Computed values

According to PBEsol, an isolated sheet of WSSe has a hole mass (harmonic mean over directions) of 0.436 m_e.

According to rev-vdW-DF2, trigonal ordered WS₀.₇₅Se₁.₂₅ (P3m1) (biaxially strained by +2% in the (0001) plane, cell otherwise fixed) has a hole mass (harmonic mean over directions) of 0.766 m_e, an energy relative to the unstrained cell of 11.59 meV/atom and a mean in-plane stress, positive in tension of 4.672 GPa.

At the PBEsol level, Sr2HfTiO6 (Fm-3m) (+2.4% biaxial strain in the (001) plane, other dimensions held) shows a hole mass (harmonic mean over directions) of 1.234 m_e, an energy relative to the unstrained cell of 18.19 meV/atom and a mean in-plane stress, positive in tension of 9.271 GPa.

At the TPSS level, Mg4ZrN4 (P-43m) (+0.5% biaxial strain in the (001) plane) shows a hole mass (harmonic mean over directions) of 1.226 m_e.

At the optB88-vdW level, tetragonal WSe₃ (P4/ncc) ((001) plane strained biaxially by -1.5%) shows a hole mass (harmonic mean over directions) of 2.519 m_e, an energy relative to the unstrained cell of 5.633 meV/atom and a mean in-plane stress, positive in tension of -2.042 GPa.

According to vdW-DF-cx, tetragonal SnO₂ (I4/m) (+0.8% strain applied along the [001] axis) (remark: doubtful) has a hole mass (harmonic mean over directions) of 7.418 m_e.

According to PBEsol, GaAl4As5 (Cm) (-1% uniaxial strain along [001]) has a hole mass (harmonic mean over directions) of 0.217 m_e, an energy relative to the unstrained cell of 0.903 meV/atom and a uniaxial stress, positive in tension of -1.247 GPa.

According to PBE, orthorhombic MgCd₂Zn₃O₆ (C222) has a hole mass (harmonic mean over directions) of 0.370 m_e, a shear modulus (Hill average) of 31.72 GPa and a Young's modulus (Hill average) of 87.01 GPa.

At the PW91 level, rhombohedral YSc₂InN₄ (R3m) shows a hole mass (harmonic mean over directions) of 0.425 m_e.

According to PBE, monoclinic Pb₃Ti₂SnO₉ (Cm) ((001) plane strained biaxially by +1.5%) has a hole mass (harmonic mean over directions) of 0.716 m_e, an energy relative to the unstrained cell of 2.680 meV/atom and a mean in-plane stress, positive in tension of 2.174 GPa.

At the GFN1-xTB (tight binding) level, monoclinic ordered WS₁.₇₅Se₀.₂₅ (Pm) (-0.5% strain applied along the [010] axis) shows a hole mass (harmonic mean over directions) of 0.685 m_e, an energy relative to the unstrained cell of 0.262 meV/atom and a uniaxial stress, positive in tension of -0.983 GPa.

At the PBE level, ScAlN2 (C2/m) (+1.6% biaxial strain in the (010) plane, other dimensions held) shows a hole mass (harmonic mean over directions) of 0.415 m_e, an energy relative to the unstrained cell of 7.770 meV/atom and a mean in-plane stress, positive in tension of 7.728 GPa.

According to PBE, monoclinic Tl₂Y₂S₃O (Pm) ((001) plane strained biaxially by +1%) has a hole mass (harmonic mean over directions) of 0.453 m_e, an energy relative to the unstrained cell of 1.611 meV/atom and a mean in-plane stress, positive in tension of 1.013 GPa.

According to PBE, tetragonal Ag₂MnGeS₄ (I4̄2m) (remark: not the ground state) has a hole mass (harmonic mean over directions) of 0.675 m_e and a largest spin moment on one atom of 4.610 μB.

At the PBEsol level, monoclinic La₄LiGaO₈ (C2/m) (remark: doubtful) shows a hole mass (harmonic mean over directions) of 0.971 m_e.

At the r²SCAN+rVV10 level, monoclinic InGaAl₄N₆ (Cm) (remark: doubtful) shows a hole mass (harmonic mean over directions) of 0.977 m_e.

At the PBE+D3 level, tetragonal RbPbI₂Br (P4/mmm) shows a hole mass (harmonic mean over directions) of 0.106 m_e.

At the vdW-DF-C09 level, monoclinic ordered In₀.₇₅Al₀.₂₅P₀.₅As₀.₅ (Cm) shows a hole mass (harmonic mean over directions) of 0.126 m_e.

According to GLLB-SC, NaBiTi2O6 (P4mm) (at 8 GPa) has a hole mass (harmonic mean over directions) of 0.558 m_e.

According to SCAN, trigonal ordered In₀.₅Ga₀.₅S₀.₂₅Se₀.₇₅ (P3m1) ((0001) plane strained biaxially by +2%) has a hole mass (harmonic mean over directions) of 0.340 m_e.

At the GLLB-SC level, rhombohedral TlScSe₂ (R3̄m) shows a hole mass (harmonic mean over directions) of 0.279 m_e.

At the LDA level, cubic perovskite AlBiO₃ (Pm3̄m) (remark: doubtful) shows a hole mass (harmonic mean over directions) of 1.183 m_e.

According to r²SCAN+D4, hexagonal ordered AlTe₀.₅Se₀.₅ (P6̄m2) has a hole mass (harmonic mean over directions) of 0.450 m_e.

According to mBJ, rhombohedral ordered Mg₀.₅Cd₀.₂₅Zn₀.₂₅Se (R3̄m) (remark: doubtful) has a hole mass (harmonic mean over directions) of 0.720 m_e.

According to r2SCAN, tetragonal ordered Sc₀.₄In₀.₂Al₀.₄N (I4/mmm) (+2% [001] uniaxial strain, lateral dimensions fixed) (remark: doubtful) has a hole mass (harmonic mean over directions) of 0.460 m_e.

According to r2SCAN, h-BN ((0001) plane strained biaxially by -1.2%) (remark: doubtful) has a hole mass (harmonic mean over directions) of 0.958 m_e.

At the GFN1-xTB (tight binding) level, monoclinic ordered Ge₀.₃₇₅Si₀.₆₂₅ (Cm) (+1% strain applied along the [100] axis) (remark: doubtful: the gap is so narrow that the bands may be inverted) shows a hole mass (harmonic mean over directions) of 0.221 m_e.

According to GLLB-SC, Zn5S2Se2Te (Imm2) (remark: doubtful) has a hole mass (harmonic mean over directions) of 0.425 m_e.

According to PBE, tetragonal ordered PbS₀.₄Se₀.₂Te₀.₄ (I4mm) has a hole mass (harmonic mean over directions) of 0.342 m_e.

According to PBE, trigonal Mg₃ZrSn₂O₉ (P3̄m1) has a hole mass (harmonic mean over directions) of 1.780 m_e.

At the PBE level, tetragonal Ba₂ZrSnO₆ (P4/mmm) (remark: doubtful) shows a hole mass (harmonic mean over directions) of 1.259 m_e.

At the PBE level, rhombohedral HfSn₃S₈ (R3̄m) (-1.5% [11̄00] uniaxial strain, lateral dimensions fixed) shows a hole mass (harmonic mean over directions) of 0.938 m_e, an energy relative to the unstrained cell of 1.399 meV/atom and a uniaxial stress, positive in tension of -1.151 GPa.